Calculated properties

According to r²SCAN, tetragonal CaAg₂Ge (P4/nmm) has a CIELAB lightness of 82, an a* value of 1, a b* value of -1 and a colour coordinate C* (CIELAB) of 2.

At the r²SCAN level, Sc2AuSi2 (P4/mbm) shows a CIELAB lightness of 74, an a* value of 0.00, a b* value of 0.00 and a colour coordinate C* (CIELAB) of 1.